First-principles data

r²SCAN run on trigonal SrBeSbH (#156), uniaxially strained by +1.5% along [0001] finished: lowest ω_opt(Γ) (< 0 if imaginary) = 118.2 cm-1
AM05 run on cubic TiRhCuAl (#216) finished: lowest ω_opt(Γ) (< 0 if imaginary) = 121.3 cm-1
r2SCAN+D3(BJ) run on orthorhombic Li2CaI4 (#65) finished: lowest ω_opt(Γ) (< 0 if imaginary) = 39.85 cm-1, direction-averaged optical dielectric constant = 3.745, direction-averaged n(0) = 1.935
GGA-PBEsol run on orthorhombic GeSiO4 (#65) finished: lowest ω_opt(Γ) (< 0 if imaginary) = 174.7 cm-1, κ_l,avg (300 K) = 50.21 W/(m K), directionally averaged lattice thermal conductivity at room temperature without isotope scattering = 52.62 W/(m K)
GGA-PBEsol run on monoclinic Be2Zn3CdSe2Te4 (#5), uniaxial [100] strain of +2%, laterally clamped finished: lowest ω_opt(Γ) (< 0 if imaginary) = 45.45 cm-1
GGA-PBEsol run on tetragonal PbHg4Se4Te (#119), cell parameters taken from CdHg4Se4Te finished: lowest ω_opt(Γ) (< 0 if imaginary) = -28.68 cm-1
r²SCAN run on TiRh2 (Cmmm), -0.5% biaxial strain in the (001) plane finished: lowest ω_opt(Γ) (< 0 if imaginary) = 95.13 cm-1
MACE-MPA-0 (machine-learned potential) run on trigonal Ga2AlP2As (#164), external pressure of 4.5 GPa finished: lowest ω_opt(Γ) (< 0 if imaginary) = 100.1 cm-1
GGA-PBEsol run on monoclinic Ga3SiCN3 (#6) finished: lowest ω_opt(Γ) (< 0 if imaginary) = 141.4 cm-1, direction-averaged optical dielectric constant = 6.072, direction-averaged n(0) = 2.464
r²SCAN run on monoclinic Sr2MgAlIn2 (#8) finished: lowest ω_opt(Γ) (< 0 if imaginary) = 64.80 cm-1
MACE-MPA-0 (machine-learned potential) run on orthorhombic Ga3AlPAs3 (#25) finished: lowest ω_opt(Γ) (< 0 if imaginary) = 69.82 cm-1
HSE run on tetragonal Ni6Ga4AlTl (#139) finished: lowest ω_opt(Γ) (< 0 if imaginary) = 63.45 cm-1